First-principles data

| Compound | System | Functional | Remark | Result |
|---|---|---|---|---|
| isolated slab with 6 metal-atom layers built from bulk ferroelectric Pca21 ZrO2 in the (001) orientation | c polar, 53 Å² 1×2 cell, 2 × (OH⁻ on the P+ surface, H⁺ on the P− surface), 1 Sr replacing Zr in the outermost cation layer at P−, 1 oxygen vacancy per cell | r²SCAN on r²SCAN+rVV10 geometries | not checked against measurements | E_sol (from rock-salt SrO, releasing m-ZrO2) -1.436 eV per Sr |
| isolated slab with 6 metal-atom layers built from bulk ferroelectric Pca21 Hf0.5Zr0.5O2 in the (100) orientation | polar axis c, Hf and Zr in alternate planes, 1×2 cell, bare, doped with 1 Sr for Hf and 1 O vacancy per 51 Å² cell, dopants in the outermost cation layer at the face with the lower vacuum level before doping | PBEsol on r²SCAN+rVV10 geometries | not checked against measurements | E_sol (from rock-salt SrO, releasing m-HfO2) -0.792 eV per Sr; ΔE_vac(doped) − ΔE_vac(undoped), both taken as the originally higher-E_vac face minus the originally lower one 1.15 eV |